Simulation summary

compound; case; functional; remark; adsorption energy (negative if bound) [eV]
NH2 adsorbed on β-Si3N4(10-10) with 4.5 NH2 and 4.5 NH per nm²; coverage 0.76 per nm², intact; RPBE-D3//r²SCAN+rVV10; not checked against measurements; -0.38